Q: What does PBEsol give for the band of the Si-H stretch of SiH bonded to three Si (2 modes per cell) at the reacting site before the step SiH3* → SiH* + H2(g) (at two bonded surface atoms (Ge-SiH3 and Ge-H)) on otherwise H-terminated Si(110) (1.3 nm² per periodic cell) (remark: not checked against measurements; rough, from few k-points)?
A: The infrared intensity per cell, sum of the two in-plane polarizations is 170 km/mol.

Task: estimate the r²SCAN+rVV10 result for the band of the N-C stretch of CH2 bonded to C and N (mixed with the N-C stretch of CH3 bonded to N; skeletal bend at Hf bonded to three N and O; 3 modes per cell) at the reacting site after the step Hf(NEtMe)4 → Hf(NEtMe)3* + NEtMe* on bare α-quartz SiO2(0001), closed by siloxane bridges (1.4 nm² cell) (remark: not checked against measurements; the product may have lower forms).
Answer: integrated IR absorption intensity per cell, polarised along the surface normal 22 km/mol

Q: What does HSE06-D3(BJ) give for the band of the bend of NH bonded to two Si (the 2nd highest in wavenumber of 3 such; one mode per cell) at the reacting site after the step N-H* + SiMe3Cl → N-SiMe2Cl* + CH4 on β-Si3N4(0001) with surface densities of 6.0 nm⁻² for NH2 and 6.0 nm⁻² for NH (1.5 nm² per periodic cell) (remark: not checked against measurements; the product may have lower forms)?
A: The integrated IR absorption intensity per cell, polarised along the surface normal is 0.7 km/mol.